First-principles data

Q: What does GGA-PBEsol give for a superlattice of alternating rutile TiO2 and ZrO2 layers in the (110) orientation (3 and 1 cation planes in turn, stress-free, space group Pm, the ideal rutile cell's axes a ≤ b, single domain at 0 K and fixed strain) (remark: the same calculation in r2SCAN+rVV10 missed its lab check; the rutile cell can't hold a distortion that may lower it; functionals give different space groups; the cell is polar, so this may be a frozen ferroelectric's response; undoped rutile TiO2 comes out much too soft)?
A: The lowest principal static permittivity is 26.8, the middle principal static permittivity is 117 and the highest principal static permittivity is 164.

Task: estimate the HSE result for interstitial H in amorphous InGaZnO4 of low density (5.24 g/cm³) (168-atom sample no. 6, Fermi level at the conduction band minimum, against ½H2) (remark: a learned potential made the glass; the activation energy is too high, to judge by measurements).
Answer: lowest formation energy plus long-range migration barrier (charge +1) 0.60 eV

Q: What does r²SCAN give for an O atom (bonded to 3 In; 2.73 Å from the defect) at interstitial H (charge -1; as H on metal; nearest metals In at 1.9 Å, In at 2.0 Å, In at 2.9 Å, In at 3.1 Å and In at 3.1 Å) in amorphous In2O3 (a-In2O3) (remark: not checked against measurements; a learned potential made the glass; usually not the lowest form at this charge; without the cell's charged background, about 0.2 eV higher per unit of positive charge; with the core hole its sign may differ)?
A: The initial-state O 1s binding-energy shift (relative to its element's mean in the defect-free film) is -0.46 eV and the initial-state O 1s binding-energy shift (relative to the same atom without the defect) is -0.01 eV.

Task: estimate the r²SCAN result for an O atom (bonded to 2 In and 1 Ga; 3.90 Å from the defect) at interstitial H (charge +1; as a hydroxyl; nearest metals Ga at 2.4 Å, In at 2.6 Å, Zn at 2.6 Å, Ga at 2.8 Å and In at 3.1 Å) in amorphous indium gallium zinc oxide with an atomic ratio of In:Ga:Zn = 3:2:1 (remark: such values missed their lab check; a learned potential made the glass).
Answer: quadrupole coupling C_Q of ¹⁷O 4.75 MHz and field-gradient asymmetry η 0.23

Task: estimate the r²SCAN result for an O vacancy holding one H in amorphous In-Zn oxide (In:Zn = 1:1) (mean over sites) (remark: a learned potential made the glass; not checked against measurements).
Answer: reaction energy per H of filling the vacancy from H2 gas (negative if favourable) (charge 0 when empty and +1 when filled, Fermi level at the conduction band minimum) -0.80 eV and reaction energy per H of filling the vacancy from H2 gas (negative if favourable) (charge +2 when empty and +1 when filled, Fermi level at the conduction band minimum) -0.15 eV

Q: What does r2SCAN+rVV10 give for a C atom (bonded to 4 C) of intact adsorbed tBuCOOH on dried a-SiO2 with strained, exposed Si atoms and 1.4 free OH groups per nm² (0.69 nm⁻² coverage) (remark: one small patch, and a learned potential made the glass; the surface is metastable, as it has a lower form; at best metastable, as a reacted form is lower)?
A: The shortest bond length C-C is 1.50 Å, the longest bond length C-C is 1.55 Å and the height above the adsorbate-free surface's top heavy atom is 1.7 Å.

Q: What does r2SCAN ΔSCF on r2SCAN+rVV10 geometries give for a C atom (bonded to 2 H, O and C) of intact adsorbed EtOH on clean InP(110) (0.68 nm⁻² coverage) (remark: its lab check passed, but had no case like this)?
A: The core-level C 1s binding energy (from the vacuum level of the adsorbate-free surface, calibrated to one measured line) is 291.79 eV.

Q: What does CCSD(T)//ωB97X-D3(BJ) give for the gas-phase DEA pathway of MoBr(CO)3 with MoBr(CO)2⁻ as the ionic fragment and CO as the neutral fragment (remark: not checked against measurements)?
A: The thermochemical threshold energy at 0 K is -0.77 eV.